First-principles data

[PBEsol] orthorhombic SiO2 (Ibam), (010) in-plane biaxial strain of -1.2%: strain energy Es = 0.959 meV atom⁻¹, direction-averaged in-plane stress σip (positive for tension) = -0.972 GPa
[PET-OMat-S+D3(BJ) (machine-learned potential)] gamma-InSe (R3m), (0001) in-plane biaxial strain of +1.2%: strain energy Es = 1.996 meV atom⁻¹, direction-averaged in-plane stress σip (positive for tension) = 0.896 GPa
[LDA] B2 TiCo, applied [001]–[110] shear of +4.5% (remark: doubtful): strain energy Es = 4.665 meV atom⁻¹, stress in shear = 2.760 GPa
[r2SCAN] orthorhombic Mg2ZnO3 (Immm), [001] axis strained uniaxially by +1.6%: strain energy Es = 2.059 meV atom⁻¹, σ_uniaxial (tensile > 0) = 4.404 GPa
[PBEsol] tetragonal HfZr2TiO8 (P-42m), (100) in-plane biaxial strain of -1%: strain energy Es = 3.005 meV atom⁻¹, direction-averaged in-plane stress σip (positive for tension) = -4.566 GPa
[r2SCAN] monoclinic Mg2Si2PSbAs2 (C2), (001) in-plane biaxial strain of +3%: strain energy Es = 14.79 meV atom⁻¹, direction-averaged in-plane stress σip (positive for tension) = 3.187 GPa
[HSE06] Cd3HgTl4Cl4 (I-42m), +2.4% biaxial strain in the (001) plane, other dimensions held: strain energy Es = 4.826 meV atom⁻¹, direction-averaged in-plane stress σip (positive for tension) = 0.967 GPa
[PBEsol] tetragonal InAlSb2 (P-4m2), (001) in-plane biaxial strain of +0.8%: strain energy Es = 0.862 meV atom⁻¹, direction-averaged in-plane stress σip (positive for tension) = 0.539 GPa
[r2SCAN+D3(BJ)] rhombohedral Hf2TiSe6 (R-3), (0001) in-plane biaxial strain of -1.5%: strain energy Es = 5.149 meV atom⁻¹, direction-averaged in-plane stress σip (positive for tension) = -2.301 GPa
[HSE06] monoclinic Ru2Co2Ni (P2/m), -3% biaxial strain parallel to (001), zero out-of-plane strain (remark: doubtful): strain energy Es = 40.85 meV atom⁻¹, direction-averaged in-plane stress σip (positive for tension) = -16.64 GPa
[BLYP] rhombohedral GaAlB2N4 (R3m), (0001) in-plane biaxial strain of +2%: strain energy Es = 10.25 meV atom⁻¹, direction-averaged in-plane stress σip (positive for tension) = 9.153 GPa
[r2SCAN] o-HfO2 (Pca21), [001] axis strained uniaxially by -4.5%: strain energy Es = 25.29 meV atom⁻¹, σ_uniaxial (tensile > 0) = -15.39 GPa